First-principles data

Within r2SCAN, Mg3WN4 (Pmn21) is found to have a frequency of the most intense IR-active phonon of 719 cm^-1, a maximum IR mode intensity of 1785 km/mol, a total infrared intensity of 7505 km/mol and a highest longitudinal-optic (LO) polar mode frequency of 917 cm^-1.
Sr3In2P4 (Pnnm) was studied in r2SCAN+rVV10 and r2SCAN, where its frequency of the most intense IR-active phonon equals 244 cm^-1, its maximum IR mode intensity equals 1000 km/mol, its total infrared intensity equals 4349 km/mol and its highest longitudinal-optic (LO) polar mode frequency equals 332 cm^-1.
Within r2SCAN, SrBi2Al2O7 (R32) is found to have a frequency of the most intense IR-active phonon of 717 cm^-1, a maximum IR mode intensity of 1736 km/mol, a total infrared intensity of 7253 km/mol and a highest longitudinal-optic (LO) polar mode frequency of 948 cm^-1.
silver tetrathioarsenate (Ag₃AsS₄) (Pmn2₁, orthorhombic) was studied in r2SCAN, where its frequency of the most intense IR-active phonon equals 358 cm^-1, its maximum IR mode intensity equals 409 km/mol, its total infrared intensity equals 1494 km/mol and its highest longitudinal-optic (LO) polar mode frequency equals 393 cm^-1.